Al2FeTa6 [P-62m], lattice parameters set to Zr6FeAl2 values
functional: SOGGA
density of electronic states g(E) within roughly 0.2 eV on either side of the Fermi level: 0.777 states/eV per atom

HfCo2Si2 [I4/mmm], uniaxially strained by +2% along [110]
functional: HSE06
density of electronic states g(E) within roughly 0.2 eV on either side of the Fermi level: 0.290 states/eV per atom

PtSnSSe3 [P3m1], strained +1.5% in shear between [0001] and [11-20]
functional: rev-vdW-DF2
density of electronic states g(E) within roughly 0.2 eV on either side of the Fermi level: 0.099 states/eV per atom
E_strained − E_unstrained: 0.214 meV per atom
σ_shear: 0.204 GPa

Bi2Hg4LiCs [P3m1]
functional: PBEsol
density of electronic states g(E) within roughly 0.2 eV on either side of the Fermi level: 0.351 states/eV per atom